PET-OMat-S (machine-learned potential) run on EuPd3B (Pm-3m, cubic) finished: formation energy per atom = -0.51 eV per atom
r2SCAN+SOC run on Mo4Pt5Pd (P4/mmm, tetragonal) finished: formation energy per atom = -0.27 eV per atom
rev-vdW-DF2 run on Sb2O3 (Pmmn, orthorhombic) finished: formation energy per atom = -1.30 eV per atom; vs experimental value: Sb2O3 (phase not stated): formation enthalpy = -168.4 kcal/mol (298 K)
PBEsol run on BaMnAs (P4/nmm, tetragonal) finished: formation energy per atom = -0.58 eV per atom
SevenNet-0+D3(BJ) (machine-learned potential) run on Ba3Pb2Nb4O15 (P3m1) finished: formation energy per atom = -2.59 eV per atom
LDA run on Sb4SSeTe4 (Cm) (remark: doubtful: it includes the strain energy of another functional's geometry) finished: formation energy per atom = -0.14 eV per atom
RPA@r2SCAN run on Ir3Au (I4/mmm) finished: formation energy per atom = 0.33 eV per atom
SevenNet-l3i5 (machine-learned potential) run on ordered Ga0.875Al0.125P0.5Sb0.5 (R3m, rhombohedral) finished: formation energy per atom = -0.22 eV per atom
vdW-DF2 run on ScBiS3 (R3c) (remark: doubtful: it includes the strain energy of another functional's geometry) finished: formation energy per atom = -1.30 eV per atom
vdW-DF2 run on ordered SrRhGe0.5Si0.5 (P4mm, tetragonal) (remark: doubtful: it includes the strain energy of another functional's geometry) finished: formation energy per atom = -0.62 eV per atom
MACE-MPA-0 (machine-learned potential) run on Mn2Fe5Pt3 (P2/m) finished: formation energy per atom = -0.08 eV per atom
HSE06+D3(BJ) run on NbPt4S4Se6 (P3m1) (remark: doubtful: it includes the strain energy of another functional's geometry) finished: formation energy per atom = -0.55 eV per atom
PET-MAD-S 1.6 (machine-learned potential) run on In4AlN4Sb (R3m, rhombohedral) finished: formation energy per atom = -0.26 eV per atom
PBEsol run on CaYLi2Pb2 (P-3m1, trigonal) finished: formation energy per atom = -0.54 eV per atom
LDA run on ordered Sr0.5Ca0.5P2O4 (Cm, monoclinic) (remark: doubtful: it includes the strain energy of another functional's geometry) finished: formation energy per atom = -2.26 eV per atom
MACE-MPA-0 (machine-learned potential) run on EuNi4Sb2 (R-3m, rhombohedral) finished: formation energy per atom = -0.34 eV per atom
r²SCAN run on La2ZnPtO6 (P21/c) finished: formation energy per atom = -2.51 eV per atom
AM05 run on ScMnPt4 (F-43m, cubic) (remark: doubtful: it includes the strain energy of another functional's geometry) finished: formation energy per atom = -0.47 eV per atom
r²SCAN run on Y2PdAu3Ga4 (P-4m2, tetragonal) finished: formation energy per atom = -0.73 eV per atom
r²SCAN run on Ti2Ni6B (Fm-3m) finished: formation energy per atom = -0.33 eV per atom
PET-MAD-S 1.6 (machine-learned potential) run on BePbSn2As4 (I-4, tetragonal) finished: formation energy per atom = -0.02 eV per atom
rMS-RPBEl run on VPt4 (C2/m, monoclinic) (remark: doubtful: it includes the strain energy of another functional's geometry) finished: formation energy per atom = -0.42 eV per atom
LDA run on In4Bi (P-3m1, trigonal) finished: formation energy per atom = 0.03 eV per atom
PET-MAD-S 1.6 (machine-learned potential) run on BaAlCuS3 (Cmcm, orthorhombic) finished: formation energy per atom = -1.40 eV per atom